r2SCAN predicts that orthorhombic PdMg₂Ca [Cmcm, No. 63] has an ε2^inter(3 eV) of 5.6 and an ε2^inter(5 eV) of 2.8.
r2SCAN predicts that monoclinic Sc₆As₃P₂Te [C2/m, No. 12] has an ε2^inter(0.5 eV) of 1.5, an ε2^inter(0.75 eV) of 1.7, an ε2^inter(1 eV) of 4.3, an ε2^inter(1.25 eV) of 8.5, an ε2^inter(1.5 eV) of 9.9 and an ε2^inter(2 eV) of 12.
r²SCAN+rVV10 gives trigonal Sb₄AsTe₇ [P-3m1, No. 164] an ε2^inter(3 eV) of 9.6 and an ε2^inter(5 eV) of 2.1.
r2SCAN gives orthorhombic Au₄CaGe [Pmma, No. 51] an ε2^inter(3 eV) of 11 and an ε2^inter(5 eV) of 5.3.
r2SCAN gives orthorhombic U₂CoC₂H [Immm, No. 71] an ε2^inter(3 eV) of 15 and an ε2^inter(5 eV) of 7.3.
r2SCAN predicts that rhombohedral Ni₇Mg₃B₂ [R-3m, No. 166] has an ε2^inter(3 eV) of 9.7 and an ε2^inter(5 eV) of 6.1.
r2SCAN gives trigonal Al₂GdSi₂ [P-3m1, No. 164] an ε2^inter(0.5 eV) of 15, an ε2^inter(0.75 eV) of 21, an ε2^inter(1 eV) of 15, an ε2^inter(1.25 eV) of 13, an ε2^inter(1.5 eV) of 14 and an ε2^inter(2 eV) of 17.
r2SCAN gives orthorhombic GaZn₂Y₆ [Immm, No. 71] an ε2^inter(0.5 eV) of 67, an ε2^inter(0.75 eV) of 46, an ε2^inter(1 eV) of 32, an ε2^inter(1.25 eV) of 30, an ε2^inter(1.5 eV) of 24 and an ε2^inter(2 eV) of 16.
r2SCAN gives trigonal W₃V₈Ti [P3m1, No. 156] an ε2^inter(0.5 eV) of 55, an ε2^inter(0.75 eV) of 46, an ε2^inter(1 eV) of 48, an ε2^inter(1.25 eV) of 45, an ε2^inter(1.5 eV) of 43 and an ε2^inter(2 eV) of 35.
r2SCAN gives hexagonal InAu [P6₃/mmc, No. 194] an ε2^inter(0.5 eV) of 42, an ε2^inter(0.75 eV) of 43, an ε2^inter(1 eV) of 27, an ε2^inter(1.25 eV) of 19, an ε2^inter(1.5 eV) of 22 and an ε2^inter(2 eV) of 18.
r2SCAN gives orthorhombic SnPdDy [Pnma, No. 62] an ε2^inter(3 eV) of 10 and an ε2^inter(5 eV) of 8.6.
r2SCAN predicts that tetragonal InPt₃Ca₂Ge₄ [P-4m2, No. 115] has an ε2^inter(3 eV) of 11 and an ε2^inter(5 eV) of 7.0.